First-principles data

Calculations on a tantalum-for-gallium substitution (TaGa) in GaAs (charge +1, 1 unpaired electron, no free-carrier scattering, 1e20 defects/cm³) with r2SCAN + T-matrix and Boltzmann transport (remark: this method missed its lab check on dopants that give free carriers; the defect's scattering is probably a little low; leaves out scattering by the defect's spin or reorientation; the force constants are rough; sensitive to a small gap between the defect's levels) yield a κ_lat at room temperature with the defect modeled as a pure force-constant perturbation of 22.5 W/mK. With HSE06 on r2SCAN geometries, we obtain for an O atom (bonded to 1 In and 2 Ga at 1.83 to 2.24 Å) in amorphous In-Ga-Zn oxide (In:Ga:Zn = 1:2:1) (defect-free, quenched sample 8) (remark: such values missed their lab check; a learned potential made the glass) a C_Q(¹⁷O) of 5.67 MHz. Calculations on Bi migration by the vacancy mechanism in WC (P-6m2) (on W's site, paired with a vacancy of W) with PBEsol on r2SCAN geometries (remark: the same calculation in r2SCAN missed its lab check) yield an E_a for diffusion at constant c_v of 3.29 eV. Calculations on the product complex of the gas-phase abstraction ReF6 + SiCl3 → ReF5 + SiCl3F (triplet) with ωB97X-D3(BJ) yield a length of the Re–F bond that is cleaved in the reaction of 3.99 Å, a Mayer bond index of the Re-F bond that the reaction cleaves of 0.00, a Si-F internuclear distance for the bond formed in going from reactants to products of 1.57 Å and a Mayer bond order of the new Si–F bond made by the reaction of 1.24.